Crystal; System; Functional; Remark; log10 of the reaction rate per free site (s⁻¹) from the gas phase at 1 Torr and 400 °C; log10 of the reaction rate per free site (s⁻¹) from the gas phase at 1 Torr and 600 °C; log10 of the reaction rate per free site (s⁻¹) from the gas phase at 1 Torr and 800 °C; log10 of the reaction rate per free site (s⁻¹) from the gas phase at 1 Torr and 1000 °C
(2×1)-reconstructed Si(001) slab with the remaining surface sites capped by Cl atoms; reaction BCl3(g) → BCl2* + Cl* (dissociative adsorption) at the two atoms of one dimer (bare Si and bare Si), calculated in a cell of 2.36 square nanometers; transition-state theory on RPBE//r²SCAN+rVV10; "r2SCAN+rVV10 missed its lab check on barriers; a barrierless path may exist"; -3.7; -2.4; -1.5; -0.8